tetragonal Ti4PtBi2 (No. 140)
functional: r²SCAN
Ti 3d orbital occupancy per atom: 2.9
occupied Ti 3d band centre relative to EF: -1.73 eV
Pt 5d orbital occupancy per atom: 8.8
occupied Pt 5d band centre relative to EF: -4.54 eV
Bi 6s orbital occupancy per atom: 1.7
occupied Bi 6s band centre relative to EF: -11.44 eV

tetragonal Cs3Cd2Br5Cl2 (No. 139)
functional: r2SCAN+rVV10
Cl 3p orbital occupancy per atom: 5.7
occupied Cl 3p band center relative to the valence band maximum: -1.32 eV

Ni12Al3As (P4/mmm)
functional: r²SCAN
Ni 3d orbital occupancy per atom: 8.9
occupied Ni 3d band centre relative to EF: -2.10 eV
Al 3p orbital occupancy per atom: 2.4
occupied Al 3p band centre relative to EF: -4.39 eV
As 4s orbital occupancy per atom: 1.7
occupied As 4s band centre relative to EF: -12.58 eV

BaRh2SnAs (I4mm)
functional: r²SCAN
Ba 5p orbital occupancy per atom: 6.0
occupied Ba 5p band centre relative to EF: -14.34 eV
Rh 4d orbital occupancy per atom: 8.4
occupied Rh 4d band centre relative to EF: -2.93 eV
Sn 5s orbital occupancy per atom: 1.6
occupied Sn 5s band centre relative to EF: -7.74 eV

tetragonal SrFeCoSi2 (No. 119)
functional: r²SCAN
Fe 3d orbital occupancy per atom: 7.0
occupied Fe 3d band centre relative to EF: -2.04 eV
Co 3d orbital occupancy per atom: 8.0
occupied Co 3d band centre relative to EF: -2.03 eV
Si 3p orbital occupancy per atom: 3.2
occupied Si 3p band centre relative to EF: -3.06 eV

Sc3GeC (Cmcm)
functional: r²SCAN
C 2p orbital occupancy per atom: 3.5
occupied C 2p band centre relative to EF: -2.47 eV

EuPd2Cu3 (P6/mmm)
functional: r²SCAN
Eu 5d orbital occupancy per atom: 1.7
occupied Eu 5d band centre relative to EF: -3.13 eV
Eu 4f orbital occupancy per atom: 6.8
occupied Eu 4f band centre relative to EF: -0.29 eV
Pd 4d orbital occupancy per atom: 9.4
occupied Pd 4d band centre relative to EF: -2.93 eV

trigonal Nb4VMo (No. 164)
functional: r²SCAN
Nb 4d orbital occupancy per atom: 4.3
occupied Nb 4d band centre relative to EF: -1.85 eV
V 3d orbital occupancy per atom: 3.8
occupied V 3d band centre relative to EF: -1.37 eV
Mo 4d orbital occupancy per atom: 5.3
occupied Mo 4d band centre relative to EF: -1.92 eV

tetragonal Zr10MnBi5 (No. 97)
functional: r²SCAN
Bi 6p orbital occupancy per atom: 3.6
occupied Bi 6p band centre relative to EF: -3.64 eV

tetragonal La4Pd2O (No. 139)
functional: r²SCAN
La 5d orbital occupancy per atom: 2.0
occupied La 5d band centre relative to EF: -1.76 eV
La 4f orbital occupancy per atom: 0.2
occupied La 4f band centre relative to EF: -2.47 eV
Pd 4d orbital occupancy per atom: 9.2
occupied Pd 4d band centre relative to EF: -3.34 eV

hexagonal NbIrGa (No. 187)
functional: r²SCAN
Ga 4p orbital occupancy per atom: 2.3
occupied Ga 4p band centre relative to EF: -3.65 eV

tetragonal Co2NiInN (No. 123)
functional: r²SCAN
Co 3d orbital occupancy per atom: 7.8
occupied Co 3d band centre relative to EF: -2.13 eV
Ni 3d orbital occupancy per atom: 8.8
occupied Ni 3d band centre relative to EF: -2.22 eV
In 5s orbital occupancy per atom: 1.2
occupied In 5s band centre relative to EF: -7.33 eV

orthorhombic TiNb2Sb (No. 40)
functional: r²SCAN
Sb 5p orbital occupancy per atom: 3.5
occupied Sb 5p band centre relative to EF: -4.14 eV

tetragonal Cu2CrTe4 (No. 121)
functional: r2SCAN+rVV10
Cu 3d orbital occupancy per atom: 9.7
occupied Cu 3d band centre relative to EF: -2.99 eV
Cr 3d orbital occupancy per atom: 5.1
occupied Cr 3d band centre relative to EF: -2.09 eV
Te 5s orbital occupancy per atom: 1.9
occupied Te 5s band centre relative to EF: -11.14 eV

monoclinic Tl2Cu2Hf3Se8 (No. 12)
functional: r2SCAN+rVV10
Se 4p orbital occupancy per atom: 4.6
occupied Se 4p band center relative to the valence band maximum: -3.12 eV

Ba3Sr2CaS6 (C2/m)
functional: r2SCAN+rVV10
Ba 5p orbital occupancy per atom: 6.0
occupied Ba 5p band center relative to the valence band maximum: -11.60 eV
S 3p orbital occupancy per atom: 5.5
occupied S 3p band center relative to the valence band maximum: -0.98 eV

orthorhombic La2Mg4RuCu (No. 38)
functional: r²SCAN
La 5d orbital occupancy per atom: 2.8
occupied La 5d band centre relative to EF: -1.71 eV
La 4f orbital occupancy per atom: 0.2
occupied La 4f band centre relative to EF: -1.34 eV
Ru 4d orbital occupancy per atom: 7.8
occupied Ru 4d band centre relative to EF: -1.83 eV

BaMo2TeO9 (P21)
functional: r²SCAN
Te 5p orbital occupancy per atom: 1.8
occupied Te 5p band center relative to the valence band maximum: -3.73 eV
O 2p orbital occupancy per atom: 4.8
occupied O 2p band center relative to the valence band maximum: -2.25 eV

tetragonal Hf3TiFe4 (No. 123)
functional: r²SCAN
Hf 5d orbital occupancy per atom: 3.2
occupied Hf 5d band centre relative to EF: -2.53 eV
Ti 3d orbital occupancy per atom: 2.9
occupied Ti 3d band centre relative to EF: -1.93 eV
Fe 3d orbital occupancy per atom: 7.0
occupied Fe 3d band centre relative to EF: -1.71 eV

orthorhombic YMgZn10 (No. 47)
functional: r²SCAN
Y 4d orbital occupancy per atom: 3.0
occupied Y 4d band centre relative to EF: -2.11 eV
Zn 3d orbital occupancy per atom: 10
occupied Zn 3d band centre relative to EF: -7.89 eV

Tl6SeI4 (P4/mnc)
functional: r2SCAN+rVV10
Tl 6s orbital occupancy per atom: 1.9
occupied Tl 6s band center relative to the valence band maximum: -4.52 eV
Tl 6p orbital occupancy per atom: 1.0
Se 4p orbital occupancy per atom: 4.5
occupied Se 4p band center relative to the valence band maximum: -1.51 eV
I 5p orbital occupancy per atom: 5.2

tetragonal Ca2Ni4SbAs3 (No. 115)
functional: r²SCAN
Ni 3d orbital occupancy per atom: 9.0
occupied Ni 3d band centre relative to EF: -1.95 eV
Sb 5s orbital occupancy per atom: 1.7
occupied Sb 5s band centre relative to EF: -10.06 eV
Sb 5p orbital occupancy per atom: 3.6
occupied Sb 5p band centre relative to EF: -4.20 eV

Tl4Pd3Cl10 (I-42d)
functional: r2SCAN+rVV10
Tl 6s orbital occupancy per atom: 1.9
occupied Tl 6s band center relative to the valence band maximum: -3.35 eV
Tl 6p orbital occupancy per atom: 0.8
Pd 4d orbital occupancy per atom: 8.8
occupied Pd 4d band center relative to the valence band maximum: -1.86 eV
Cl 3p orbital occupancy per atom: 5.4

orthorhombic Zr5Si2P2 (No. 64)
functional: r²SCAN
Zr 4d orbital occupancy per atom: 3.2
occupied Zr 4d band centre relative to EF: -2.47 eV
Si 3p orbital occupancy per atom: 2.9
occupied Si 3p band centre relative to EF: -3.33 eV
P 3p orbital occupancy per atom: 3.8
occupied P 3p band centre relative to EF: -3.85 eV

orthorhombic Bi2PdO5 (No. 62)
functional: r²SCAN
O 2p orbital occupancy per atom: 4.9
occupied O 2p band center relative to the valence band maximum: -3.00 eV

Y6BiSe3S2 (C2/m)
functional: r²SCAN
Y 4d orbital occupancy per atom: 2.1
Bi 6s orbital occupancy per atom: 1.5
occupied Bi 6s band centre relative to EF: -11.75 eV
Bi 6p orbital occupancy per atom: 3.8
occupied Bi 6p band centre relative to EF: -3.01 eV
Se 4p orbital occupancy per atom: 4.7

tetragonal La4Mg3Pd (No. 123)
functional: r²SCAN
La 5d orbital occupancy per atom: 2.6
occupied La 5d band centre relative to EF: -1.29 eV
La 4f orbital occupancy per atom: 0.1
occupied La 4f band centre relative to EF: -1.00 eV
Pd 4d orbital occupancy per atom: 9.2
occupied Pd 4d band centre relative to EF: -3.11 eV

monoclinic Y6InGe2Te3 (No. 12)
functional: r2SCAN+rVV10
Y 4d orbital occupancy per atom: 2.0
occupied Y 4d band centre relative to EF: -2.28 eV
In 5s orbital occupancy per atom: 1.3
occupied In 5s band centre relative to EF: -5.30 eV
In 5p orbital occupancy per atom: 2.4
occupied In 5p band centre relative to EF: -0.97 eV

Hf2NbRh (P4/mmm)
functional: r²SCAN
Hf 5d orbital occupancy per atom: 2.9
occupied Hf 5d band centre relative to EF: -2.04 eV
Nb 4d orbital occupancy per atom: 4.5
occupied Nb 4d band centre relative to EF: -1.50 eV
Rh 4d orbital occupancy per atom: 8.2
occupied Rh 4d band centre relative to EF: -2.97 eV

La2RhPdGe4 (Amm2)
functional: r²SCAN
Pd 4d orbital occupancy per atom: 9.2
occupied Pd 4d band centre relative to EF: -3.88 eV
Ge 4s orbital occupancy per atom: 1.4
occupied Ge 4s band centre relative to EF: -8.78 eV
Ge 4p orbital occupancy per atom: 2.7
occupied Ge 4p band centre relative to EF: -2.98 eV

tetragonal Mg4In2Bi (No. 122)
functional: r²SCAN
Bi 6p orbital occupancy per atom: 4.4
occupied Bi 6p band centre relative to EF: -2.84 eV

orthorhombic NbNi3Pd2 (No. 65)
functional: r²SCAN
Nb 4d orbital occupancy per atom: 4.2
occupied Nb 4d band centre relative to EF: -3.41 eV
Ni 3d orbital occupancy per atom: 8.8
occupied Ni 3d band centre relative to EF: -1.78 eV
Pd 4d orbital occupancy per atom: 9.3
occupied Pd 4d band centre relative to EF: -3.64 eV